Computed values

Compound, Space group, Case, Method, Remark, Result
rhombohedral Ti2CN, "R-3m, #166", "P_{N}, 14.3% P substitution", GGA-PBEsol, -, DOS within ~0.4 eV of EF 0.322 states/eV per atom
trigonal W2Ti2C3Si, "P-3m1, #164", "Nb_{W} (3-fold site), 25% Nb substitution", GGA-PBE, -, DOS within ~0.4 eV of EF 0.386 states/eV per atom
trigonal ScTaSe2Te2, "P3m1, #156", "Bi_{Te} (next to 3 Ta), 25% Bi substitution", PBE+D3(BJ), -, DOS within ~0.4 eV of EF 0.524 states/eV per atom
MnP-type cobalt monophosphide, -, -, DFT-LDA, -, DOS within ~0.4 eV of EF 0.483 states/eV per atom
Hf2CSn MAX phase, "P63/mmc, #194", -, SCAN, -, DOS within ~0.4 eV of EF 0.337 states/eV per atom
hexagonal W3Ru3Al2Si, "P-6, #174", -, GGA-PBEsol, -, DOS within ~0.4 eV of EF 0.753 states/eV per atom
hexagonal HfZr, "P-6m2, #187", "neutral V_{Hf}, 36 atoms per supercell", GGA-PBE, -, DOS within ~0.4 eV of EF 1.050 states/eV per atom
trigonal niobium disilicide, "P3112, #151", "Hf_{Nb}, site fraction 1/9", GGA-PBE, -, DOS within ~0.4 eV of EF 0.302 states/eV per atom
tetragonal Ni6GeSi, "P4/mmm, #123", "neutral Ni_{Ge}, 32 atoms per supercell", GGA-PBEsol, doubtful, DOS within ~0.4 eV of EF 0.785 states/eV per atom; spin polarization near the Fermi level -22.82 %
trigonal Ta6CN2, "P-31m, #162", "F_{N}, site fraction 1/6", GGA-PBEsol, -, DOS within ~0.4 eV of EF 0.402 states/eV per atom
trigonal TaNbSi2C4, "P3m1, #156", "In_{Si} (site 1 of 2), site fraction 1/8", PW91, -, DOS within ~0.4 eV of EF 0.349 states/eV per atom
cubic LiPdGa2, "Fm-3m, #225", -, revPBE, -, DOS within ~0.4 eV of EF 0.245 states/eV per atom